Calculations on B2 AgMg (space group Pm-3m) ((111) top surface, current in that plane and perpendicular to [10-1], single crystal with fully diffuse surfaces) with r²SCAN + a Boltzmann size-effect model (remark: not checked against measurements; its bulk resistivity comes from a calculation that missed its lab check) yield a square-wire resistivity at 295 K and 5 nm linewidth of 20.6 micro-ohm cm, a square-wire resistivity at 295 K and 10 nm linewidth of 12.4 micro-ohm cm and a square-wire resistivity at 295 K and 20 nm linewidth of 8.03 micro-ohm cm.
Calculations on Al5W (space group P6_322) (averaged over orientations, single crystal with fully diffuse surfaces) with RPBE + a Boltzmann size-effect model (remark: not checked against measurements; its bulk resistivity comes from a calculation that missed its lab check) yield a square-wire resistivity at 295 K and 5 nm linewidth of 63.4 micro-ohm cm, a square-wire resistivity at 295 K and 10 nm linewidth of 38.1 micro-ohm cm, a square-wire resistivity at 295 K and 20 nm linewidth of 25.1 micro-ohm cm and a square-wire resistivity at 295 K and 50 nm linewidth of 17.3 micro-ohm cm.
Calculations on Ti3B4 (space group Immm) ((011) top surface, current in that plane and perpendicular to [100], single crystal with fully diffuse surfaces) with r²SCAN + a Boltzmann size-effect model (remark: not checked against measurements; its bulk resistivity comes from a calculation that missed its lab check) yield a square-wire resistivity at 295 K and 5 nm linewidth of 68.2 micro-ohm cm, a square-wire resistivity at 295 K and 10 nm linewidth of 43.7 micro-ohm cm and a square-wire resistivity at 295 K and 20 nm linewidth of 31.0 micro-ohm cm.
Calculations on Ru (averaged over orientations, single crystal with fully diffuse surfaces) with PBEsol + a Boltzmann size-effect model (remark: not checked against measurements) yield a square-wire resistivity at 295 K and 5 nm linewidth of 15.7 micro-ohm cm, a square-wire resistivity at 295 K and 10 nm linewidth of 10.8 micro-ohm cm, a square-wire resistivity at 295 K and 20 nm linewidth of 8.33 micro-ohm cm and a square-wire resistivity at 295 K and 50 nm linewidth of 6.88 micro-ohm cm.